When the reaction O-InMe(dmp)* + H2O → O-In(OH)(dmp)* + CH4 (co-reactant's ligand exchange; following O-H* + InMe2(dmp) → O-InMe(dmp)* + CH4; the grafted In is bonded to two OH of the surface; dmp = 3-dimethylaminopropyl) on hydroxylated rutile SnO2(110), with 4.7 terminal OH and 4.7 bridging OH per nm² (1.29 nm² cell) is calculated with r2SCAN+rVV10 (remark: sensitive to the slab's thickness), the ZPE shift of the forward reaction barrier, from the adsorbed state is -0.16 eV, the zero-point vibrational energy (ZPVE) correction to the TS energy, relative to the separated reactants is -0.05 eV, the ΔZPE_ads before reaction is 0.11 eV and the ΔE_ZPE of the overall reaction, from separated reactants to separated products is 0.05 eV.

When a single iridium atom on the (110) face of niobium is calculated with r2SCAN+rVV10, the d_min(adatom–Nb) at the lowest-energy adsorption site is 2.44 Å, the zad − z_top(clean) at the lowest-energy site is 1.76 Å, the net atomic charge from Bader analysis at the most stable site is -1.14 e and the abs(ms) of the adatom from Hirshfeld partitioning, lowest-energy adsorption site is 0.00 Bohr magnetons.

We ran harmonic transition-state theory on optB88-vdW//rev-vdW-DF2 on SiI₂N(CH₃)₂(ads) → SiIN(CH₃)₂(ads) + I(ads) on Ti₅Si₃(0001) with mixed Si/Ti termination (remark: the same calculation in rev-vdW-DF2 missed its lab check on barriers; the program warned about an electronic state) and found that its log₁₀ of the forward rate constant kf (s⁻¹) at 200 °C is 5.5, its log₁₀ of the forward rate constant kf (s⁻¹) at 300 °C is 6.7, its log₁₀ of the forward rate constant kf (s⁻¹) at 400 °C is 7.6 and its log10 kb (s⁻¹ per site, unit coverages) at 300 °C is -4.7.

We ran r2SCAN+rVV10 on the band of the O-H stretch of OH bonded to Zr (the 3rd highest in wavenumber of 3 such; one mode per cell) at the reacting site before the step Zr-O-H* + Hf(NMe2)4 → Zr-O-Hf(NMe2)3* + HNMe2 (earlier: ZrCl4 binds at O-H and loses Cl as HCl, then H2O replaces the grafted group's Cl with OH, releasing HCl (three times)) on α-cristobalite SiO2(101) with 4.9 single silanols per nm² (1.6 nm² cell) (remark: such values missed their lab check in r2SCAN+rVV10) and found that its harmonic vibrational frequency is 3801 cm-1, its anharmonic frequency (Morse estimate) is 3617 cm-1 and its harmonic band position after H → D exchange is 2766 cm-1.

When an O atom (bonded to C and Hf, and to Ru of the surface; one of 3 alike) of intact adsorbed Hf(OtBu)4 on bare Ru(0001) (coverage 0.63 per nm²) is calculated with r2SCAN ΔSCF on r2SCAN+rVV10 geometries (remark: not checked against measurements), the core-level O 1s binding-energy shift (relative to O bonded to C and Hf in gaseous Hf(OtBu)4, after adding the adsorbate-free surface's work function) is -0.30 eV, the initial-state part of the O 1s shift (relative to O bonded to C and Hf in gaseous Hf(OtBu)4, after adding the adsorbate-free surface's work function) is 1.98 eV and the final-state (screening) part of the O 1s shift (relative to O bonded to C and Hf in gaseous Hf(OtBu)4, after adding the adsorbate-free surface's work function) is -2.28 eV.

When Ti on Y's site in cubic Y2O3 (space group Ia-3) (on the Y site with 6 O neighbours at a mean 2.28 Å, net spin 1 μB at charge +2 and 0 μB at charge +1, in a metastable form at charge +1) is calculated with DD-r2SCAN (remark: the host also self-traps holes; from an extrapolated curve; such barriers missed their lab check, and real ones can be far lower), the classical thermal barrier for hole capture from the 1D configuration-coordinate model, starting charge state +1 is 0.03 eV and the Marcus barrier for hole capture in charge state +1 is 0.02 eV.

When Mg_Sc at the Σ5 (310)[001] STGB in L1₂ Al₃Sc (solute coverage of one atom per 1.06 nm²) is calculated with DFT (PBEsol) (remark: not checked against measurements), the change in ideal work of separation per segregant atom, Rice-Wang thermodynamic model, segregant at its most favourable site on either fracture surface (negative if embrittling) is -0.48 eV.

We ran PBEsol (partly with r2SCAN force constants) + T-matrix on P at an interstitial site in c-boron nitride (defect charge of +3) (remark: not checked against measurements; the defect's scattering is probably a little low; a charged defect's resonance can depend on the cell's size; from a small supercell, whose images affect the defect strongly) and found that its lowest-lying phonon scattering resonance frequency, phase-shift derived, sharp or broad is 9.2 THz.

When an In atom (bonded to 5 O at 2.03 to 2.47 Å) in amorphous In-Ga-Zn-O (In:Ga:Zn = 1:3:2) (pristine structure from quench run 6) is calculated with LAK on r2SCAN geometries (remark: such values missed their lab check, which had only other elements; a learned potential made the glass), the quadrupole coupling constant C_Q of ¹¹⁵In is -378 MHz.

When Sn_4 on clean ZrN(100) (minimum-energy configuration found, non-reacted with the surface) is calculated with DFT (PBEsol) (remark: the same calculation in r2SCAN+rVV10 missed its lab check; the program warned about an electronic state), the per-atom atomization energy of the supported cluster, to free atoms and the bare surface is 3.69 eV.

We ran PBE0-D3(BJ)/SMD//B3LYP-D4 on the aqueous cleavage of the Si-N bond of Si(NH2)F2-N(SiH3)2 (a cluster model of silicon nitride) by HF with HCl (3 further explicit waters, etchant at 1 mol/L, its parts already together, associative path) (remark: this method missed its lab check) and found that its ΔGRC relative to isolated reactants (T = 25 °C) is 14.4 kJ mol⁻¹, its Gibbs free energy of the first intermediate (adduct) relative to the separated reactants at 25 °C is -33.6 kJ mol⁻¹, its ΔG(TS2, Si–O formation + H transfer) vs. separated reactants at 25 °C is -22.2 kJ mol⁻¹, its free energy of intermediate 2 (an adduct) with respect to the isolated reactants at 25 °C is -26.6 kJ mol⁻¹, its Int3 adduct free energy vs. free reactants (25 °C) is -75.4 kJ mol⁻¹ and its fourth transition-state free energy with respect to infinitely separated reactants (hydrogen transfer, 25 °C) is -61.3 kJ mol⁻¹.

We ran PBEsol on HSE06 geometries on the complex formed by a N-site vacancy and a substitutional Ge impurity at the Ga site in hexagonal gallium nitride (charge +1, spin 1/2, about C3v symmetry, nucleus: Ga with 4 N at 1.94 to 1.97 Å, 3.23 Å from the atom with the most spin, mean of 3 alike) and found that its CQ(⁶⁹Ga) is 11.0 MHz and its net unpaired spin inside the atomic Voronoi polyhedron is 0.009 electrons.

When an ordered monolayer of the alkyne C8H6 (R-C≡CH → RCC* + ½ H2, R = phenyl) on clean Ta(110) (grafting density 5.21 molecules/nm², 2 per simulation cell) is calculated with BEEF-vdW on rev-vdW-DF2 geometries (remark: this kind of calculation missed its lab check; such changes were mostly too negative), the work function shift relative to the uncoated surface is -0.74 eV.

When Zn-doped GaP (F-43m, 6.25% of Ga sites substituted, 1.5×10²¹ cm⁻³) (periodic neutral impurities, r2SCAN lattice of the undoped host, spin-orbit coupling neglected) is calculated with TASK on r2SCAN geometries (remark: not checked against measurements), the rigid-band EV − EF of the undoped host at the same hole density is 0.356 eV and the rigid-band density of states at the Fermi level of the undoped host at the same hole concentration is 6.9e+21 per eV per cm³.

We ran rev-vdW-DF2 on Mg in place of one Ni atom 3.3 Å below the Ni/Si-terminated NiSi(010) surface (axes b < a < c) and found that its height of Mg relative to the top atomic plane of the clean surface is -3.16 Å, its off-center displacement of Mg is 0.25 Å, its r(Mg–nearest Si) is 2.47 Å, its r(Mg–nearest Ni) is 2.59 Å, its Bader charge on Mg is 1.49 e and its maximum host-atom displacement Δr_max is 0.36 Å.

When a near-interface Ge vacancy in SiO₂/Ge(001) (4-fold Ge-coordinated site in Ge, 4.9 Å away from interface 1, EF = EV(Ge), μ from elemental Ge) is calculated with DFT (r2SCAN) (remark: one site in one model; not converged with the cell's size; not checked against measurements), the ΔEf, charge state +1 is 3.40 eV, the ΔEf, charge state 0 is 2.84 eV, the ΔEf, charge state -1 is 2.75 eV, the ΔEf, charge state -2 is 2.84 eV and the ΔEf, charge state -3 is 3.38 eV.

When the reaction Hf(CH3)2Cp2* → Hf(CH3)2(Cp)* + (Cp)* on Hf/N-terminated HfN(100) is calculated with harmonic transition-state theory on optB88-vdW//rev-vdW-DF2 (remark: the same calculation in rev-vdW-DF2 missed its lab check on barriers; the saddle is mainly another motion than the bond's breaking), the log10 kb (s⁻¹ per site, unit coverages) at 300 °C is -11.6 and the log10 of the fraction of gas-phase collisions with the surface that lead to reaction at 300 °C is -2.2.

When (Zn, Hf)-codoped w-AlN with Zn on 8.33% and Hf on 8.33% of cation sites ((0001) film with εxx = εyy = 0% in the film plane, one Al₄₀Zn₄Hf₄N₄₈ SQS supercell, all dipoles reversed together via the layered hexagonal structure) is calculated with DFT (LDA) (remark: not checked against measurements), the polarisation switching barrier is 330.8 meV per formula unit, the energy of the switched state referenced to the as-built state, dopants staying on the same sites is 1.3 meV per formula unit and the Ps along c (ΔP/2) is 126.5 μC/cm2.

We ran HSEsol on the complex formed by a substitutional Zn impurity at the Cu site and a substitutional Zn impurity at the Cu site in cuprite (cuprous oxide) (most stable geometry for each charge state) (remark: the pair may not be bound; not checked against measurements) and found that its charge-state transition level (1+/2+) referenced to the VBM is 0.74 eV, its rate of change with pressure of ET − EV for the (+2/+1) level is 9 meV/GPa and its pressure coefficient of EC − ε(+2/+1) is 14 meV/GPa.

We ran ωB97M-V/SMD//B3LYP-D4 on the fourth transition state in the aqueous cleavage of the Si-Ge bond of SiH2(GeH3)-GeH3 (a cluster model of SiGe) by F⁻ (1 further explicit water, etchant at 1 mol/L, associative path; at this point: H transfer) and found that its partial charge on the central Si from IAO population analysis is 0.96 e and its net atomic charge of the leaving Ge from IAO population analysis is -0.12 e.

When perovskite BaTiO3 with 1 Ga for Ti and 1 interstitial H in 8 formula units (lowest arrangement found, stress-free, space group P1, pseudocubic axes a ≤ b ≤ c) is calculated with PBEsol on r2SCAN+rVV10 geometries (remark: not checked against measurements), the avg. H Born effective charge (BEC, aa component) is 0.50 e, the ⟨Z*bb⟩ of H is 0.48 e and the average c-axis Born charge of hydrogen is 0.71 e.

When an O atom (bonded to 3 Ga; 2.86 Å from the defect) at an O vacancy with one H 3.0 Å away (charge -1; as H on metal; the missing O was bonded to 3 Ga; the metals nearest to the vacant site are Ga at 1.4 Å, Ga at 1.7 Å, Ga at 2.2 Å, Ga at 3.5 Å and Ga at 3.5 Å) in amorphous oxide of In and Ga in the atomic ratio 1:5 is calculated with DFT (r2SCAN) (remark: not checked against measurements; a learned potential made the glass; metals trap two of the electrons, and in HSE06 such forms are almost never as stable as charge +1; includes a lasting rearrangement of the glass; without the cell's charged background, about 0.2 eV higher per unit of positive charge; with the core hole its sign may differ), the O 1s XPS binding energy shift (initial-state approximation) referenced to the mean of all O sites in the defect-free film is -0.44 eV and the initial-state contribution to the O 1s binding energy shift, referenced to the same atom with no defect present is -0.17 eV.

When a Ga atom (bonded to 5 O; 3.45 Å from the defect) at interstitial H (charge -1; as H on metal; nearest metals In at 1.8 Å, In at 2.1 Å, Ga at 2.7 Å, In at 3.2 Å and Ga at 3.4 Å) in amorphous oxide of In and Ga in the atomic ratio 1:1 is calculated with DFT (r2SCAN) (remark: such values missed their lab check; a learned potential made the glass; usually not the lowest form at this charge; includes a lasting rearrangement of the glass), the ⁷¹Ga quadrupolar coupling constant C_Q is -13.2 MHz and the electric field gradient asymmetry parameter is 0.49.

When wurtzite ZnS with Ca on 16.7% of the cation sites (stress-free, one quasi-random Zn40Ca8S48 cell, lowest unconstrained path found for polarization reversal in 48 formula units) is calculated with DFT (PBEsol) (remark: not checked against measurements), the polarisation switching barrier is 57.7 meV per formula unit.